| Formula | Symmetry | System | Theory | Remark | Result |
|---|---|---|---|---|---|
| RbGaC2O6 | R-3 | - | DD-r2SCANH | - | calculated minimum direct band gap 9.237 eV |
| WMoSi2C4 | P3m1 | - | PBEsol+SOC | - | D(E) averaged from about 0.2 eV below to about 0.2 eV above E_F 0.386 states/eV per atom |
| CdTiTeO6 | P312 | on the lattice of MgTiTeO6 | PBEsol | without LO-TO splitting | highest phonon wavenumber at q = 0 (without LO–TO splitting) 712 1/cm |
| Ca4MgZnP2As2 | Cm | - | PBEsol | - | cell volume per atom 23 Å³/atom |